Computed values

formula & symmetry & functional & width of hyperbolic range [eV] & mean interband ε2 from 800 to 2500 nm \\
\hline
NbPd7 & I4/mmm, no. 139 & r2SCAN meta-GGA & 0.00 & 58 \\
Mg5GaSn4 & P4/mmm, no. 123 & r2SCAN meta-GGA & 0.12 & 28 \\
Sr2Ag & I4/mcm, no. 140 & r2SCAN meta-GGA & 0.00 & 30 \\
Y4Si7 & Pmm2, no. 25 & r2SCAN meta-GGA & 0.00 & 42 \\
Ca2Cu3Si & R-3m, no. 166 & r2SCAN meta-GGA & 0.00 & 42 \\
AgAuBi & P4/nmm & r2SCAN meta-GGA & 0.00 & 54 \\
YbRhSn & P-62m, no. 189 & r2SCAN meta-GGA & 0.00 & 49 \\
CaY4Rh5 & P4/mmm, no. 123 & r2SCAN meta-GGA & 0.00 & 30 \\
BaCaAu2In & I-4m2 & r2SCAN meta-GGA & 0.00 & 35 \\
CrSnSeF2 & P4/mmm, no. 123 & r2SCAN meta-GGA & 0.00 & 12 \\
LaPd4Ge & Cmmm, no. 65 & r2SCAN meta-GGA & 0.00 & 46 \\
Y2AgAu & P4/mmm, no. 123 & r2SCAN meta-GGA & 0.00 & 29 \\
SrPt2SnBi & P21/m, no. 11 & r2SCAN+rVV10 & 0.00 & 37 \\
TmNiC2 & Amm2, no. 38 & r2SCAN meta-GGA & 0.76 & 6.2 \\
CaPtZn2Ge & Imm2, no. 44 & r2SCAN meta-GGA & 0.00 & 31 \\
Ca2MgPt7P3 & I-4m2 & r2SCAN meta-GGA & 0.00 & 37 \\